DFT results

According to DFT (r2SCAN), a Zn atom (bonded to 4 O; 3.26 Å from the defect) at interstitial H (charge -1; as H on metal; nearest metals Zn at 1.7 Å, Zn at 1.8 Å, Zn at 1.9 Å, Zn at 2.6 Å and Zn at 3.3 Å) in a-Ga-Zn-O (cation ratio Ga:Zn = 1:2) (remark: not checked against measurements; a learned potential made the glass; usually not the lowest form at this charge; without the cell's charged background, about 0.2 eV higher per unit of positive charge; with the core hole its sign may differ) has an initial-state Zn 1s binding-energy shift (relative to its element's mean in the defect-free film) of -0.49 eV and an initial-state Zn 1s binding-energy shift (relative to the same atom without the defect) of -0.08 eV.
At the r²SCAN+rVV10//rev-vdW-DF2 level, the reaction MoO2(acac)2* → MoO2(acac)* + acac* on Mo(321) precovered with 5.4 CO per nm² (1.67 nm² cell, acac: acetylacetonate) (remark: the same calculation in rev-vdW-DF2 missed its lab check on clean surfaces' barriers; the surface itself rearranges; the layer rearranges into a higher form than its reference, and a lower one may exist; DFT didn't follow the whole path) shows an activation barrier from the adsorbed reactant of 0.67 eV and an energy of the transition state relative to the gas-phase reactant of -4.79 eV.
At the harmonic transition-state theory on rev-vdW-DF2 level, the reaction Zr(C2H5)I3* + H* → ZrI3* + C2H6* on Al-terminated D023-ZrAl3(110) (remark: this method missed its lab check on barriers) shows a log10 of the forward rate constant in s⁻¹ (200 °C, per site at unit coverages) of 5.4, a log10 of the forward rate constant in s⁻¹ (300 °C, per site at unit coverages) of 6.8, a log10 of the forward rate constant in s⁻¹ (400 °C, per site at unit coverages) of 7.8 and a log10 of the backward rate constant in s⁻¹ (300 °C, per site at unit coverages) of 5.6.
According to DFT (PBEsol), Si on Co sites at the coincidence-matched Ti(0001)/B20 CoSi(001) interface (1.15 nm² per antisite atom, 6:15 coincidence of surface unit cells, 0° in-plane rotation, strain in Ti of 3.4% and -0.5%) (remark: the same calculation in r2SCAN missed its lab check; an idealized interface, with no sites tried inside the Ti; the partner has distorted; a lower, rearranged form isn't counted; the interface was relaxed in a higher electronic state; the conductor would break within itself first) has a Rice-Wang change in the work of separation per antisite atom (negative if embrittling) (antisite atom on the Ti fracture surface) of -1.11 eV.
At the TASK on r²SCAN geometries level, P-4m2 Si3Ge with 3.8×10²⁰ C atoms/cm³ occupying 1.04% of the Si positions (ordered alloy, neutral dopants repeated periodically, site with 4 Si neighbors, r2SCAN lattice constants of the undoped host, site symmetry -42m, SOC neglected) (remark: not checked against measurements; another form is close in energy, and other methods may prefer it) shows an energy of the conduction valley at 0.33 of the way from Γ to Z relative to the band edge (undoped host) of 0.254 eV and a change on doping in the energy of the conduction valley at 0.33 of the way from Γ to Z relative to the band edge of 0.021 eV.
According to r²SCAN+rVV10, the etch step (*Ge)GeH3 + *Ge-H → *Ge + *Ge + GeH4(g) (GeH4 leaving, with a neighbour's H; once the site has reacted with 2 H2) on Ge(100)-(2×1), with one H on each dimer atom (1.28 nm² cell) (remark: its k-points omit Γ, so the gap may be too wide) has a highest occupied level of the slab (before the step, relative to vacuum) of -4.96 eV and a lowest unoccupied level of the slab (before the step, relative to vacuum) of -3.47 eV.
At the harmonic transition-state theory on rev-vdW-DF2 level, cyclo[CH(SiCl2)CHCHCHCH](ads) → cyclo[CH(SiCl)CHCHCHCH](ads) + Cl(ads) on Si-terminated C49-phase TiSi2(021) (axis convention a < c < b) (remark: this method missed its lab check on barriers) shows a log10 of the forward rate constant in s⁻¹ (200 °C) of 10.0, a log10 of the forward rate constant in s⁻¹ (300 °C) of 10.5, a log10 of the forward rate constant in s⁻¹ (400 °C) of 10.8 and a log10 of the backward rate constant in s⁻¹ (300 °C, per site at unit coverages) of 5.4.
According to LDA on r²SCAN+rVV10 geometries, a shorted capacitor of polar (Pca21) Hf0.5Zr0.5O2 (111) between Ru(0001) electrodes (6 cation planes thick, ordered alloy, hcp Ru strained to fit the film, abrupt single-domain model, polarization counted from cubic fluorite, with Mo in place of the metal of the electrode's first plane at its top interface, at the top electrode) (remark: the same calculation in r2SCAN+rVV10 missed its lab check; includes any change in the interface's bonding) has a change in the electron barrier on polarization switching (pointing away from the electrode minus toward it) of -0.12 eV.